DFT-r2SCAN gives an interstitial boron atom in monoclinic HfO2 (spin magnetic moments of 0 and 1 μB in charge states +3 and +2, respectively, metastable in charge state +3) (remark: one charge is never the lowest (negative U); the carrier changes its orbital on the way; the host also self-traps holes; from an extrapolated curve; such barriers missed their lab check, and real ones can be far lower) a Marcus capture barrier (hole capture at charge +2) of 0.26 eV.
DFT-HSE06 predicts that the complex formed by substitutional zinc and an interstitial nickel atom in diamond cubic Si (net spin moment: 2 μB for charge 0, 1 μB for charge -1) (remark: the spin is unsure; such barriers missed their lab check, and real ones can be far lower) has a Marcus capture barrier (electron capture at charge 0) of 0.41 eV and a Marcus capture barrier (hole capture at charge -1) of 0.71 eV.
DD-r2SCAN gives an interstitial iron atom in beta-Si3N4 (net spin moment: 2 μB for charge -2, 1 μB for charge -3) (remark: the same atoms are lower as another defect; may be a broken-symmetry spin state; the carrier changes its orbital on the way; such barriers missed their lab check, and real ones can be far lower) a Marcus capture barrier (electron capture at charge -2) of 0.02 eV.
DFT-r2SCAN gives rhodium on the silicon site in 4H-SiC (at the h site of Si, total magnetic moment 1 μ_B for q = 0 and 2 μ_B for q = -1) (remark: such barriers missed their lab check, and real ones can be far lower) a Marcus capture barrier (electron capture at charge 0) of 0.21 eV and a Marcus capture barrier (hole capture at charge -1) of 2.11 eV.
DFT-HSE06 predicts that interstitial Ru in α-Al2O3 [R-3c] (net spin 0 μB at charge +2 and 1 μB at charge +1) (remark: such barriers missed their lab check, and real ones can be far lower) has a Marcus capture barrier (electron capture at charge +2) of 0.14 eV, a classical capture barrier from the configuration-coordinate curves (hole capture at charge +1) of 2.35 eV and a Marcus capture barrier (hole capture at charge +1) of 1.90 eV.
HISS predicts that a vacancy of Ge next to interstitial F in diamond-cubic Ge [Fd-3m] (net spin 2 μB at charge -1 and 1 μB at charge -2) (remark: the spin is unsure; the carrier changes its orbital on the way; one vibration describes it poorly; such barriers missed their lab check, and real ones can be far lower) has a Marcus capture barrier (electron capture at charge -1) of 0.03 eV and a Marcus capture barrier (hole capture at charge -2) of 0.64 eV.
DFT-r2SCAN gives rhenium on the gallium site in hexagonal GaN (net spin moment: 0 μB for charge +4, 1 μB for charge +3) (remark: an unsure charge correction; one charge would lose its carrier to a band; such barriers missed their lab check, and real ones can be far lower) a Marcus capture barrier (electron capture at charge +4) of 1.96 eV, a classical capture barrier from the configuration-coordinate curves (hole capture at charge +3) of 0.25 eV and a Marcus capture barrier (hole capture at charge +3) of 0.25 eV.
DD-r2SCAN predicts that interstitial O in bixbyite In2O3 [Ia-3] (net spin 1 μB at charge -1 and 0 μB at charge -2) (remark: one charge is never the lowest (negative U); the host also self-traps holes; such barriers missed their lab check, and real ones can be far lower) has a Marcus capture barrier (hole capture at charge -2) of 0.25 eV.
HISS gives gold on the silicon site in quartz (SiO2) [P3221] (net spin moment: 1 μB for charge 0, 0 μB for charge -1) (remark: such barriers missed their lab check, and real ones can be far lower) a Marcus capture barrier (hole capture at charge -1) of 0.57 eV.
DFT-r2SCAN predicts that Ag on Ti's site in rutile TiO2 [P42/mnm] (net spin 1 μB at charge -2 and 0 μB at charge -3) (remark: depends on the cell's size; the host also self-traps holes; such barriers missed their lab check, and real ones can be far lower) has a Marcus capture barrier (hole capture at charge -3) of 0.10 eV.
DD-r2SCAN gives an interstitial hydrogen atom in zinc-blende Si0.5Ge0.5 (chemically ordered alloy, total spin moment of 1 μ_B in the 0 charge state and 0 μ_B in the -1 charge state) (remark: one charge is never the lowest (negative U); such barriers missed their lab check, and real ones can be far lower) a Marcus capture barrier (electron capture at charge 0) of 1.47 eV and a Marcus capture barrier (hole capture at charge -1) of 0.02 eV.
HISS predicts that rhodium on the gallium site in ZnGaInO4 [P2/m] (ordered cation arrangement, net magnetization 0 μB (q = +2), 1 μB (q = +1)) (remark: such barriers missed their lab check, and real ones can be far lower) has a Marcus capture barrier (electron capture at charge +2) of 0.72 eV, a classical capture barrier from the configuration-coordinate curves (hole capture at charge +1) of 0.03 eV and a Marcus capture barrier (hole capture at charge +1) of 0.04 eV.
HISS predicts that carbon on the oxygen site in beta-Ga2O3 (3-fold Ga-coordinated O site, mean distance 1.87 Å, total magnetic moment 1 μB for q = +1 and 0 μB for q = 0) (remark: one charge is never the lowest (negative U); the host also self-traps holes; such barriers missed their lab check, and real ones can be far lower) has a Marcus capture barrier (hole capture at charge 0) of 0.16 eV.
DD-r2SCAN predicts that Cd on Al's site in wurtzite AlN [P63mc] (net spin 2 μB at charge +1 and 1 μB at charge 0) (remark: such barriers missed their lab check, and real ones can be far lower) has a Marcus capture barrier (hole capture at charge 0) of 0.03 eV.
DFT-r2SCAN gives iridium on the indium site in ZB InP (net spin moment: 0 μB for charge +2, 1 μB for charge +1) (remark: such barriers missed their lab check, and real ones can be far lower) a Marcus capture barrier (electron capture at charge +2) of 0.81 eV, a classical capture barrier from the configuration-coordinate curves (hole capture at charge +1) of 0.00 eV and a Marcus capture barrier (hole capture at charge +1) of 0.00 eV.
DFT-HSE06 predicts that Si on Ga's site next to a vacancy of As in zinc-blende GaAs [F-43m] (net spin 0 μB at charge 0 and 1 μB at charge -1) (remark: the same atoms are lower as another defect; other motions may carry the capture; one vibration describes it poorly; such barriers missed their lab check, and real ones can be far lower) has a Marcus capture barrier (hole capture at charge -1) of 0.29 eV.